DFT results

[r2SCAN+rVV10] Cs5NaBr6 (space group C2/m): formation energy relative to the convex hull = 70 meV per atom, atomization energy per atom = 3.11 eV per atom, calculated density = 3.75 g/cm^3